Calculated properties

With DFT-r2SCAN, we obtain for RuPd2In3 (space group P4/mmm) a states at the Fermi level per eV per atom of its element (Ru 4d) of 0.63, a states at the Fermi level per eV per atom of its element (Pd 4d) of 0.21, a states at the Fermi level per eV per atom of its element (In 5s) of 0.041 and a states at the Fermi level per eV per atom of its element (In 5p) of 0.23. With r2SCAN+rVV10, we obtain for Bi₄Sc₂Sr₃ (space group C2/m) a states at the Fermi level per eV per atom of its element (Sr 4d) of 0.20, a states at the Fermi level per eV per atom of its element (Sc 3d) of 1.25, a states at the Fermi level per eV per atom of its element (Bi 6s) of 0.006 and a states at the Fermi level per eV per atom of its element (Bi 6p) of 0.15. Calculations on Ag₃S₂Br₂ (space group C2/m) with DFT-r2SCAN yield a states at the Fermi level per eV per atom of its element (Ag 4d) of 0.19, a states at the Fermi level per eV per atom of its element (S 3p) of 0.52 and a states at the Fermi level per eV per atom of its element (Br 4p) of 0.21. With DFT-r2SCAN, we obtain for Au₃Pt₂Sc₃ (space group P6̄2m) a states at the Fermi level per eV per atom of its element (Sc 3d) of 1.04, a states at the Fermi level per eV per atom of its element (Pt 5d) of 0.16 and a states at the Fermi level per eV per atom of its element (Au 5d) of 0.079. Calculations on PtSbAs (space group P21/c) with DFT-r2SCAN yield a states at the Fermi level per eV per atom of its element (Pt 5d) of 0.077, a states at the Fermi level per eV per atom of its element (Sb 5s) of 0.028, a states at the Fermi level per eV per atom of its element (Sb 5p) of 0.13, a states at the Fermi level per eV per atom of its element (As 4s) of 0.021 and a states at the Fermi level per eV per atom of its element (As 4p) of 0.13. With DFT-r2SCAN, we obtain for MgTaRu2 (space group Fm-3m) a states at the Fermi level per eV per atom of its element (Ta 5d) of 0.56 and a states at the Fermi level per eV per atom of its element (Ru 4d) of 0.77. Calculations on Pu₃InNa₃Se₈ (space group R3̄m) with r2SCAN+rVV10 yield a states at the Fermi level per eV per atom of its element (In 5s) of 0.006, a states at the Fermi level per eV per atom of its element (In 5p) of 0.001, a states at the Fermi level per eV per atom of its element (Pu 6d) of 0.040, a states at the Fermi level per eV per atom of its element (Pu 5f) of 2.71 and a states at the Fermi level per eV per atom of its element (Se 4p) of 0.034. Calculations on AuLa₈Ge₅ (space group I4̄) with DFT-r2SCAN yield a states at the Fermi level per eV per atom of its element (La 5d) of 0.85, a states at the Fermi level per eV per atom of its element (La 4f) of 0.069, a states at the Fermi level per eV per atom of its element (Au 5d) of 0.034, a states at the Fermi level per eV per atom of its element (Ge 4s) of 0.014 and a states at the Fermi level per eV per atom of its element (Ge 4p) of 0.17. Calculations on SnPd₆Li₅ (space group Cmmm) with DFT-r2SCAN yield a states at the Fermi level per eV per atom of its element (Pd 4d) of 0.14, a states at the Fermi level per eV per atom of its element (Sn 5s) of 0.051 and a states at the Fermi level per eV per atom of its element (Sn 5p) of 0.59. With DFT-r2SCAN, we obtain for In₂Ni₉Zr (space group R3̄m) a states at the Fermi level per eV per atom of its element (Zr 4d) of 0.49, a states at the Fermi level per eV per atom of its element (Ni 3d) of 0.81, a states at the Fermi level per eV per atom of its element (In 5s) of 0.14 and a states at the Fermi level per eV per atom of its element (In 5p) of 0.26. With DFT-r2SCAN, we obtain for FeHf₂Si₂ (space group P4/mbm) a states at the Fermi level per eV per atom of its element (Hf 5d) of 0.36, a states at the Fermi level per eV per atom of its element (Fe 3d) of 0.63 and a states at the Fermi level per eV per atom of its element (Si 3p) of 0.10. With DFT-r2SCAN, we obtain for Sc6Pt5Al (space group P2/m) a states at the Fermi level per eV per atom of its element (Sc 3d) of 0.61, a states at the Fermi level per eV per atom of its element (Pt 5d) of 0.22 and a states at the Fermi level per eV per atom of its element (Al 3p) of 0.54.